Simulation summary

At the DFT-r2SCAN level, the Ba5In2Al2IrO13Cl (10-10) surface [P63/mmc] (terminated by Ba4Al2O3Cl over 2 O) shows an energy of occupied surface states above the valence band maximum of 0.29 eV and a mean tensile surface stress (τ11 + τ22)/2 of 0.4 N/m.

According to DFT-r2SCAN, the 6H-perovskite Ba3CaRu2O9 (0001) surface (terminated by a half-occupied layer of Ca over 3 O) has an energy of occupied surface states above the valence band maximum of 0.43 eV and a mean tensile surface stress (τ11 + τ22)/2 of 0.4 N/m.

At the DFT-r2SCAN level, the LiSrP3O9 (010) surface [P-1] (terminated by O over O, O and P) shows an energy of occupied surface states above the valence band maximum of 0.61 eV and a mean tensile surface stress (τ11 + τ22)/2 of 0.9 N/m.

At the DFT-r2SCAN level, the monoclinic PrAl3(BO3)4 (11-1) surface (terminated by 2 O over O, Al, O and B3O2) (remark: 4f levels left out) shows an energy of occupied surface states above the valence band maximum of 0.64 eV and a mean tensile surface stress (τ11 + τ22)/2 of 2.8 N/m.

According to DFT-r2SCAN, the Sr2TmTaO6 (10-1) surface [P21/c] (terminated by O over O and O) (remark: 4f levels left out) has an energy of occupied surface states above the valence band maximum of 0.62 eV and a mean tensile surface stress (τ11 + τ22)/2 of 1.5 N/m.

According to r2SCAN+rVV10, the Cs2TlBr5 (101) surface [Pnma] (terminated by CsTlBr over Br) has an energy of occupied surface states above the valence band maximum of 0.70 eV, an unoccupied surface-state position below the conduction band edge of 0.48 eV and a mean tensile surface stress (τ11 + τ22)/2 of 0.2 N/m.

At the r2SCAN+rVV10 level, the Tm2(C2O4)3·6H2O (112) surface [P-1] (terminated by 2 O over H) (remark: 4f levels left out) shows an energy of occupied surface states above the valence band maximum of 0.20 eV and a mean tensile surface stress (τ11 + τ22)/2 of 0.6 N/m.

At the r2SCAN+rVV10 level, the (011) surface of BaLaBi2S6 [P21/c] (ending in S over S and Bi) shows an energy of occupied surface states above the valence band maximum of 0.34 eV, an unoccupied surface-state position below the conduction band edge of 0.38 eV and a mean tensile surface stress (τ11 + τ22)/2 of -0.4 N/m.